Crystal	System	Functional	Remark	one-third of the trace of the ¹⁷O hyperfine tensor [MHz]	Oxygen-17 principal hyperfine parameter A of smallest magnitude [MHz]	¹⁷O hyperfine coupling A$_{yy}$ (intermediate-magnitude principal value) [MHz]	¹⁷O hyperfine principal value (largest in magnitude) [MHz]
amorphous gallium zinc oxide with an atomic Ga:Zn ratio of 1:2	O atom (neighbours Zn at 1.88 Å (which has 2 O), Zn at 1.99 Å (4 O), Zn at 2.10 Å (5 O), Zn at 2.13 Å (4 O); 2.88 Å from the defect) at an O vacancy holding one H (charge 0; as H on metal; the missing O was bonded to 2 Ga and 1 Zn; nearest metals Zn at 1.6 Å, Ga at 1.9 Å, Ga at 2.1 Å, Zn at 3.1 Å and Zn at 3.5 Å)	HSE06 on r2SCAN geometries	not checked against measurements; a learned potential made the glass; this form is never the stable one in HSE06	-22.3	-11.7	-11.8	-43.6